## Mg3Ni (space group Pnma)
DFT (r2SCAN) results
plasma frequency: 4.73 eV
rms Fermi velocity: 5.79 ×10⁵ m/s
resistivity times mean free path: 13.7 ×10⁻¹⁶ Ω m²
lowest plasma frequency: 4.09 eV
highest plasma frequency: 5.07 eV
resistivity times mean free path along best axis: 11.9 ×10⁻¹⁶ Ω m²

## Ba-Pt-Zn compound Ba2PtZn6 (space group P-3m1)
DFT (r2SCAN) results
plasma frequency: 4.16 eV
rms Fermi velocity: 5.22 ×10⁵ m/s
resistivity times mean free path: 16.2 ×10⁻¹⁶ Ω m²
lowest plasma frequency: 4.04 eV
highest plasma frequency: 4.41 eV
resistivity times mean free path along best axis: 13.9 ×10⁻¹⁶ Ω m²

## AuSi (space group C2/m)
DFT (r2SCAN) results
plasma frequency: 2.20 eV
rms Fermi velocity: 6.60 ×10⁵ m/s
resistivity times mean free path: 71.3 ×10⁻¹⁶ Ω m²
lowest plasma frequency: 1.45 eV
highest plasma frequency: 2.72 eV
resistivity times mean free path along best axis: 49.2 ×10⁻¹⁶ Ω m²

## CuSeS (space group Pmn2_1)
DFT (r2SCAN) results
plasma frequency: 4.65 eV
rms Fermi velocity: 5.76 ×10⁵ m/s
resistivity times mean free path: 13.4 ×10⁻¹⁶ Ω m²
lowest plasma frequency: 4.18 eV
highest plasma frequency: 5.00 eV
resistivity times mean free path along best axis: 11.6 ×10⁻¹⁶ Ω m²

## CaYCuSi3 (space group Fmmm)
DFT (r2SCAN) results
plasma frequency: 3.20 eV
rms Fermi velocity: 4.74 ×10⁵ m/s
resistivity times mean free path: 24.0 ×10⁻¹⁶ Ω m²
lowest plasma frequency: 2.52 eV
highest plasma frequency: 3.81 eV
resistivity times mean free path along best axis: 18.0 ×10⁻¹⁶ Ω m²

## Sr2CoPtO6 (space group P21/c)
r2SCAN+U results
plasma frequency: 1.52 eV
rms Fermi velocity: 1.67 ×10⁵ m/s
resistivity times mean free path: 38.3 ×10⁻¹⁶ Ω m²
lowest plasma frequency: 1.48 eV
highest plasma frequency: 1.58 eV
resistivity times mean free path along best axis: 37.1 ×10⁻¹⁶ Ω m²

## Ba-Au-Sn-Bi compound Ba2Au3Sn4Bi (space group P-4m2)
DFT (r2SCAN) results
plasma frequency: 3.27 eV
rms Fermi velocity: 6.23 ×10⁵ m/s
resistivity times mean free path: 31.0 ×10⁻¹⁶ Ω m²
lowest plasma frequency: 1.70 eV
highest plasma frequency: 3.82 eV
resistivity times mean free path along best axis: 23.2 ×10⁻¹⁶ Ω m²

## Pt-Ag-Au-Zn compound PtAgAuZn (space group P4mm)
DFT (r2SCAN) results
plasma frequency: 7.43 eV
rms Fermi velocity: 11.5 ×10⁵ m/s
resistivity times mean free path: 10.6 ×10⁻¹⁶ Ω m²
lowest plasma frequency: 7.42 eV
highest plasma frequency: 7.44 eV
resistivity times mean free path along best axis: 10.2 ×10⁻¹⁶ Ω m²

## Pt-Zn-Al compound Pt5Zn2Al (space group Pbam)
DFT (r2SCAN) results
plasma frequency: 3.81 eV
rms Fermi velocity: 4.49 ×10⁵ m/s
resistivity times mean free path: 17.5 ×10⁻¹⁶ Ω m²
lowest plasma frequency: 3.32 eV
highest plasma frequency: 4.25 eV
resistivity times mean free path along best axis: 15.2 ×10⁻¹⁶ Ω m²

## Pt-Zn-Sn compound Pt15Zn4Sn (space group P4/mmm)
DFT (r2SCAN) results
plasma frequency: 4.18 eV
rms Fermi velocity: 3.58 ×10⁵ m/s
resistivity times mean free path: 11.3 ×10⁻¹⁶ Ω m²
lowest plasma frequency: 2.84 eV
highest plasma frequency: 4.71 eV
resistivity times mean free path along best axis: 9.02 ×10⁻¹⁶ Ω m²

## Sc-Ru-Al compound Sc2Ru3Al (space group P6_3/mmc)
DFT (r2SCAN) results
plasma frequency: 3.38 eV
rms Fermi velocity: 3.33 ×10⁵ m/s
resistivity times mean free path: 15.1 ×10⁻¹⁶ Ω m²
lowest plasma frequency: 3.22 eV
highest plasma frequency: 3.46 eV
resistivity times mean free path along best axis: 14.1 ×10⁻¹⁶ Ω m²

## Co3Si (space group I4/mcm)
DFT (r2SCAN) results
plasma frequency: 2.57 eV
rms Fermi velocity: 1.93 ×10⁵ m/s
resistivity times mean free path: 15.5 ×10⁻¹⁶ Ω m²
lowest plasma frequency: 2.50 eV
highest plasma frequency: 2.60 eV
resistivity times mean free path along best axis: 14.5 ×10⁻¹⁶ Ω m²

## Hf2SnB (hafnium tin boride) (space group R-3m)
DFT (r2SCAN) results
plasma frequency: 4.26 eV
rms Fermi velocity: 7.45 ×10⁵ m/s
resistivity times mean free path: 20.6 ×10⁻¹⁶ Ω m²
lowest plasma frequency: 2.28 eV
highest plasma frequency: 4.97 eV
resistivity times mean free path along best axis: 15.5 ×10⁻¹⁶ Ω m²

## PuOs2Si2 (plutonium osmium silicide) (space group I4/mmm)
DFT (r2SCAN) results
plasma frequency: 3.47 eV
rms Fermi velocity: 3.13 ×10⁵ m/s
resistivity times mean free path: 15.2 ×10⁻¹⁶ Ω m²
lowest plasma frequency: 3.40 eV
highest plasma frequency: 3.50 eV
resistivity times mean free path along best axis: 14.5 ×10⁻¹⁶ Ω m²

## Y-Ni-Ga compound Y3Ni2Ga2 (space group Pbcm)
DFT (r2SCAN) results
plasma frequency: 1.99 eV
rms Fermi velocity: 1.98 ×10⁵ m/s
resistivity times mean free path: 26.5 ×10⁻¹⁶ Ω m²
lowest plasma frequency: 1.93 eV
highest plasma frequency: 2.07 eV
resistivity times mean free path along best axis: 25.2 ×10⁻¹⁶ Ω m²

## FeNiSi2 (space group Cm)
DFT (r2SCAN) results
plasma frequency: 2.69 eV
rms Fermi velocity: 4.74 ×10⁵ m/s
resistivity times mean free path: 34.8 ×10⁻¹⁶ Ω m²
lowest plasma frequency: 1.58 eV
highest plasma frequency: 3.27 eV
resistivity times mean free path along best axis: 25.2 ×10⁻¹⁶ Ω m²

## CsV2WO8 (cesium vanadium tungsten oxide) (space group P-3m1)
r2SCAN+U results
plasma frequency: 1.48 eV
rms Fermi velocity: 3.82 ×10⁵ m/s
resistivity times mean free path: 86.9 ×10⁻¹⁶ Ω m²
lowest plasma frequency: 0.14 eV
highest plasma frequency: 1.81 eV
resistivity times mean free path along best axis: 58.1 ×10⁻¹⁶ Ω m²

## La-In-Al compound La5InAl2 (space group I4/mcm)
DFT (r2SCAN) results
plasma frequency: 1.84 eV
rms Fermi velocity: 2.33 ×10⁵ m/s
resistivity times mean free path: 37.0 ×10⁻¹⁶ Ω m²
lowest plasma frequency: 1.68 eV
highest plasma frequency: 1.92 eV
resistivity times mean free path along best axis: 33.4 ×10⁻¹⁶ Ω m²

## Ta3Te2Se4 (space group P3m1)
r2SCAN+rVV10 results
plasma frequency: 1.76 eV
rms Fermi velocity: 2.67 ×10⁵ m/s
resistivity times mean free path: 45.9 ×10⁻¹⁶ Ω m²
lowest plasma frequency: 0.08 eV
highest plasma frequency: 2.15 eV
resistivity times mean free path along best axis: 30.6 ×10⁻¹⁶ Ω m²

## La-Ni-Au compound La4Ni3Au (space group Pmm2)
DFT (r2SCAN) results
plasma frequency: 3.98 eV
rms Fermi velocity: 4.30 ×10⁵ m/s
resistivity times mean free path: 14.2 ×10⁻¹⁶ Ω m²
lowest plasma frequency: 3.23 eV
highest plasma frequency: 4.48 eV
resistivity times mean free path along best axis: 10.9 ×10⁻¹⁶ Ω m²

## BaAg6Ge2 (barium silver germanide) (space group P4/mmm)
DFT (r2SCAN) results
plasma frequency: 5.07 eV
rms Fermi velocity: 8.44 ×10⁵ m/s
resistivity times mean free path: 16.8 ×10⁻¹⁶ Ω m²
lowest plasma frequency: 4.92 eV
highest plasma frequency: 5.36 eV
resistivity times mean free path along best axis: 16.3 ×10⁻¹⁶ Ω m²

## FePd4Au3 (space group P4/mmm)
DFT (r2SCAN) results
plasma frequency: 5.68 eV
rms Fermi velocity: 6.46 ×10⁵ m/s
resistivity times mean free path: 11.3 ×10⁻¹⁶ Ω m²
lowest plasma frequency: 5.01 eV
highest plasma frequency: 5.98 eV
resistivity times mean free path along best axis: 9.64 ×10⁻¹⁶ Ω m²

## Pd5AlP (palladium aluminum phosphide) (space group P4/mmm)
DFT (r2SCAN) results
plasma frequency: 3.34 eV
rms Fermi velocity: 6.98 ×10⁵ m/s
resistivity times mean free path: 32.6 ×10⁻¹⁶ Ω m²
lowest plasma frequency: 3.12 eV
highest plasma frequency: 3.74 eV
resistivity times mean free path along best axis: 25.3 ×10⁻¹⁶ Ω m²

## UCoSiC (space group P4/nmm)
DFT (r2SCAN) results
plasma frequency: 0.52 eV
rms Fermi velocity: 1.49 ×10⁵ m/s
resistivity times mean free path: 320 ×10⁻¹⁶ Ω m²
lowest plasma frequency: 0.37 eV
highest plasma frequency: 0.59 eV
resistivity times mean free path along best axis: 285 ×10⁻¹⁶ Ω m²

## WNiPd (space group Cmcm)
DFT (r2SCAN) results
plasma frequency: 5.49 eV
rms Fermi velocity: 5.08 ×10⁵ m/s
resistivity times mean free path: 8.93 ×10⁻¹⁶ Ω m²
lowest plasma frequency: 3.67 eV
highest plasma frequency: 7.43 eV
resistivity times mean free path along best axis: 5.39 ×10⁻¹⁶ Ω m²

## Ca-Au-Al compound CaAu9Al2 (space group I4_1/amd)
DFT (r2SCAN) results
plasma frequency: 4.57 eV
rms Fermi velocity: 6.74 ×10⁵ m/s
resistivity times mean free path: 17.1 ×10⁻¹⁶ Ω m²
lowest plasma frequency: 4.37 eV
highest plasma frequency: 4.94 eV
resistivity times mean free path along best axis: 15.2 ×10⁻¹⁶ Ω m²

## Mg-Ga-Al compound Mg3Ga9Al2 (space group Immm)
DFT (r2SCAN) results
plasma frequency: 6.72 eV
rms Fermi velocity: 10.0 ×10⁵ m/s
resistivity times mean free path: 11.7 ×10⁻¹⁶ Ω m²
lowest plasma frequency: 5.61 eV
highest plasma frequency: 7.44 eV
resistivity times mean free path along best axis: 9.87 ×10⁻¹⁶ Ω m²

## Au-Al compound Au7Al5 (space group C2/m)
DFT (r2SCAN) results
plasma frequency: 5.42 eV
rms Fermi velocity: 8.27 ×10⁵ m/s
resistivity times mean free path: 14.9 ×10⁻¹⁶ Ω m²
lowest plasma frequency: 5.21 eV
highest plasma frequency: 5.74 eV
resistivity times mean free path along best axis: 13.2 ×10⁻¹⁶ Ω m²

## Cu6CoGeS8 (space group F-43m)
DFT (r2SCAN) results
plasma frequency: 2.49 eV
rms Fermi velocity: 2.77 ×10⁵ m/s
resistivity times mean free path: 24.1 ×10⁻¹⁶ Ω m²
spin polarisation of current: 48 %

## Ta-Fe-Rh-Zn compound TaFeRhZn (space group F-43m)
DFT (r2SCAN) results
plasma frequency: 2.11 eV
rms Fermi velocity: 2.04 ×10⁵ m/s
resistivity times mean free path: 25.9 ×10⁻¹⁶ Ω m²

## MgZn2Fe3O8 (magnesium zinc iron oxide) (space group R-3m)
r2SCAN+U results
plasma frequency: 1.49 eV
rms Fermi velocity: 1.46 ×10⁵ m/s
resistivity times mean free path: 34.7 ×10⁻¹⁶ Ω m²
lowest plasma frequency: 0.10 eV
highest plasma frequency: 1.82 eV
resistivity times mean free path along best axis: 23.2 ×10⁻¹⁶ Ω m²

## PrNi3 (space group R-3m)
DFT (r2SCAN) results
plasma frequency: 2.64 eV
rms Fermi velocity: 2.43 ×10⁵ m/s
resistivity times mean free path: 19.2 ×10⁻¹⁶ Ω m²
lowest plasma frequency: 2.62 eV
highest plasma frequency: 2.65 eV
resistivity times mean free path along best axis: 19.0 ×10⁻¹⁶ Ω m²